Calculated properties

amorphous SiO2 with 4.1 OH per nm², (cyclopentadienyl)trimethoxohafnium adsorbed on a full inhibitor layer of (dimethylamino)trimethylsilane (bound by SiMe3(NMe2) + H* → SiC3H9* + C2H7N; 2.8 per nm²), 1.45 nm² cell, gas at 10 Pa | transition-state theory on r²SCAN+rVV10 (remark: not checked against measurements; one patch of a glass that a learned potential made; the slab has a lower form; with estimated vibrations) | log₁₀ of the equilibrium fractional surface coverage of the undissociated molecule at 250 °C, reactions excluded: -8.2
gaseous SF5Cl⁻, doublet, anion of: chloropentafluorosulfur | ωB97X-D3(BJ) | distance from the S centre to the nearest ligand F atom: 1.604 Å | longest centre–ligand distance r$_{max}$(S–F): 1.666 Å | S–Cl separation: 2.529 Å | smallest Cl–S–F bond angle: 93 degrees | maximum Cl–S–F valence angle: 180 degrees | smallest F–S–F bond angle: 87 degrees
m-HfO$_2$, Ta$_\text{i}$, charge -1, atom: Ta with 6 O at 2.09 to 2.34 Å and 4 Hf at 2.61 to 2.85 Å, part of the defect | HSE06 ΔSCF on r²SCAN geometries (remark: such values missed their lab check, which had only other elements; the frozen core may make Ta's shifts 10 to 20% too large) | ΔE$_B$(Ta 4f) relative to Ta_Hf (q = +1): -6.33 eV
Ru(C$_2$H$_4$)* → Ru* + C$_2$H$_4$* on the Ru(10$\bar{1}$5) surface | r²SCAN+rVV10//rev-vdW-DF2 (remark: the same calculation in rev-vdW-DF2 missed its lab check; no saddle was found on the path) | energy of the highest point on the proposed path relative to the adsorbed reactant: 0.27 eV
clean W(110), ordered monolayer of the thiol C12H26S (R-SH → RS* + ½ H2, R = dodecyl), grafting density 4.72 molecules/nm², 1 per simulation cell | rev-vdW-DF2 (remark: not checked against measurements) | energy change per molecule on reaction of the gas with the uncoated surface (negative if energy is released): -3.35 eV | area-normalised energy of reaction between the uncoated substrate and the vapour (negative when exothermic): -15.8 eV/nm² | WF of the uncoated surface: 5.07 eV
F-Si(110) surface with each top Si atom singly terminated, etch step (*Si)(*SiF)SiF2 + HF(g) → (*Si)SiF3 + *SiHF (HF breaking the Si-Si chain bond; once the site has reacted with 1 F2), 1.25 nm² slab model | HSE06-D3(BJ)//r²SCAN+rVV10 with a CCSD(T) cluster correction (remark: r2SCAN+rVV10 missed its lab check on barriers) | ΔE‡ relative to the adsorbed reactants: 1.86 eV | TS energy relative to isolated reactants: 1.64 eV | backward activation energy E$_a$,b: 2.76 eV | overall energy barrier (largest rise from any state to a later one): 1.86 eV
ruthenium replacing one aluminum atom in the outermost layer of the (111) surface of Al$_3$Sc terminated by aluminum and scandium, optimized geometry has Ru off its nominal site | r²SCAN+rVV10 on rescaled rev-vdW-DF2 geometries (remark: the same calculation in rev-vdW-DF2 missed its lab check on pure metals) | E$_{sub}$ (Ru replacing Al, solid Ru and Al as references): 0.12 eV | segregation energy ΔE$_{seg}$ referenced to a like site 4.9 Å beneath the surface (negative values favour this site): 0.26 eV
the product complex of the gas-phase ligand exchange GaF3 + SiH2Cl2 → GaHF2 + SiHCl2F, singlet | r²SCAN-D4//ωB97X-D3(BJ) (remark: not checked against measurements) | enthalpy relative to the separated reactants at 298 K: -132.5 kJ mol⁻¹
bare Mo(110), reaction C5H7N2* + H2 → IMe + H* at a full inhibitor layer of 1,3-dimethylimidazol-2-ylidene (bound by IMe → C5H7N2* + ½ H2; 2.6 per nm²), 1.54 nm² cell, gas at 10 Pa | transition-state theory on rev-vdW-DF2//r²SCAN+rVV10 (remark: r2SCAN+rVV10 missed its lab check on layers' densities and losses) | E$_A$ (Arrhenius) for volatile product desorption at 250 °C: 2.71 eV | common logarithm of k$_{des}$ in s⁻¹ for the volatile product at 250 °C: -6.5
H$_2$O$_2$/Cl/Si$_{0.5}$Ge$_{0.5}$(100)-(2×1) with 1 ML Cl, i.e. one Cl per surface dimer atom, coverage 0.82 per nm², reacted: split into 2 × OH (on Si), 1 O-O bond opened | HSE06-D3//r²SCAN+rVV10 (remark: not checked against measurements; one random arrangement of the alloy; other products may be lower) | adsorption energy with surface reaction, referenced to the gas-phase molecule (exothermic negative): -4.15 eV
clean (0001) facet of α-Al$_2$O$_3$, reaction Al* + CF3COOH(g) → Al(CF3COO)* + H* (on O) at a top Al atom (originally bonded to 3 O), A = 1.37 nm² per surface cell | r²SCAN+rVV10 (remark: not checked against measurements) | reaction energy of the ligand's uptake: -2.65 eV
gas-phase reaction La(iPr)3 → LaH(iPr)2 + propene | ωB97M-V//PBE0-D3(BJ) (remark: not checked against measurements; the saddle lies below the separated products) | enthalpy of activation at 298 K (one step): 64.4 kJ mol⁻¹ | one-step free-energy barrier, ΔG‡, at T = 298 K and p = 1 bar: 65 kJ mol⁻¹ | one-step free-energy barrier, ΔG‡, at T = 500 K and p = 1 bar: 65 kJ mol⁻¹ | one-step free-energy barrier, ΔG‡, at T = 700 K and p = 1 bar: 65 kJ mol⁻¹